Computed values

orthorhombic PbTm2Se4 (Pnma, orthorhombic) by r²SCAN+rVV10 (remark: 4f moments left out) => net spin moment 0.00 μB per atom
Tl2CdAs2Te5 (P3m1) by DFT-r2SCAN => net spin moment 0.00 μB per atom
cubic lithium zinc antimonide (F-43m, cubic) by DFT-HSE06 => net spin moment 0.00 μB per atom
trigonal Ge5H2I2 (P-3m1, trigonal) by r²SCAN+D4 => net spin moment 0.00 μB per atom
orthorhombic RbIF2 (Pnnm, orthorhombic) by r²SCAN+rVV10 => net spin moment 0.00 μB per atom
cubic Rb2MnCl6 (Fm-3m, cubic) by r²SCAN+U+rVV10 => net spin moment 0.00 μB per atom
triclinic NiIrH6 (P-1, triclinic) by DFT-r2SCAN => net spin moment 0.01 μB per atom
tetragonal CsTiI3 (I4/mcm, tetragonal) by r²SCAN+rVV10 => net spin moment 0.00 μB per atom
BeHfF6 (Cmcm) by DFT-r2SCAN => net spin moment 0.00 μB per atom
Li3CuCl4 (I4/mmm) by r²SCAN+rVV10 => net spin moment 0.00 μB per atom
monoclinic BiI2Cl (C2/m, monoclinic) by r²SCAN+D4 => net spin moment 0.00 μB per atom
TlAgHfTe3 (P21/m) by DFT-r2SCAN => net spin moment 0.00 μB per atom
monoclinic Na2TlLuO4 (P2/c, monoclinic) by DFT-r2SCAN => net spin moment 0.00 μB per atom
rhombohedral Rb2KTlCl4 (R3m, rhombohedral) by r²SCAN+rVV10 => net spin moment 0.00 μB per atom
zeta-Ti4N3 by DFT-r2SCAN => net spin moment 0.00 μB per atom
LiPt3Cd2H (P4/mmm) by DFT-r2SCAN => net spin moment 0.00 μB per atom
orthorhombic BaSbO2Br (Cmcm, orthorhombic) by DFT-r2SCAN => net spin moment 0.00 μB per atom
orthorhombic lithium tetrabromogallate (Cmcm, orthorhombic) by rev-vdW-DF2 => net spin moment 0.00 μB per atom
vasilite (Pd16S7) by DFT-r2SCAN => net spin moment 0.00 μB per atom
rhombohedral terbium oxychloride (R-3m, rhombohedral) by r²SCAN+rVV10 (remark: 4f moments left out) => net spin moment 0.00 μB per atom
NaTl2VO4 (Imm2) by DFT-r2SCAN => net spin moment 0.00 μB per atom
orthorhombic In3AsTeSe2 (Pmm2, orthorhombic) by DFT-PBE => net spin moment 0.00 μB per atom
monoclinic LiBaLuS3 (C2/m, monoclinic) by DFT-r2SCAN => net spin moment 0.00 μB per atom
tetragonal KGdS4 (P4/nbm, tetragonal) by DFT-r2SCAN => net spin moment 0.00 μB per atom